Simulation summary

MgGa2SnN4 [Pmn21]
functional: r2SCAN
bulk modulus: 162 GPa

monoclinic Y4Co4Ga [No. 12]
functional: r²SCAN+DMFT at 600 K with a fixed double counting, paramagnetic, with an assumed rate for phonons
remark: with mostly assumed scattering
electrical resistivity at 600 K from dynamical mean-field theory: 97 μΩ·cm
DMFT Seebeck coefficient at 600 K: -21.4 μV/K